AsHfTi (space group P4/nmm, No. 129) by r²SCAN → volume-normalised absorption cross-section of a small spherical particle in water over 400–700 nm 14 μm²/μm³, volume-normalised absorption cross-section of a small spherical particle in water over 700–1350 nm 5.5 μm²/μm³